When cubic caesium calcium bromide is calculated with HSE06, the calculated minimum vertical gap between the valence and conduction bands is 5.97 eV.
We ran r2SCAN+U on Fe4Sr4O11 [No. 139] and found that its density is 5.36 g/cm³ and its energy above the convex hull of competing phases is 8 meV/atom.
We ran r2SCANh on Li5SbO5 [No. 12] and found that its calculated bandgap is 4.88 eV.
We ran r²SCAN on PbRbPS4 [No. 19] and found that its formation enthalpy is -0.83 eV atom⁻¹.
We ran r²SCAN on NiTaB [No. 63] and found that its formation enthalpy is -0.64 eV atom⁻¹.
We ran GGA-PBE on Y2As [No. 164] and found that its formation enthalpy is -0.91 eV atom⁻¹.
We ran r²SCAN on Fe3AgSe5 [No. 20] and found that its cell volume per atom is 24.3 Å³ per atom.
When Bi2HgPtNa2 [No. 122] is calculated with r²SCAN, the bulk modulus K is 43 GPa.
We ran r2SCAN+rVV10 on HgAu2SnSe4 [Pc] and found that its calculated minimum vertical gap between the valence and conduction bands is 1.55 eV.
We ran r2SCAN+rVV10 on Ba2CsCl5 [No. 140] and found that its cell volume per atom is 32.2 Å³ per atom.
When thortveitite-type calcium pyroarsenate is calculated with r2SCAN+rVV10, the cell volume per atom is 14.2 Å³ per atom.
When ZnSr2H6 [No. 225] is calculated with r2SCANh, the cell volume per atom is 11.8 Å³ per atom.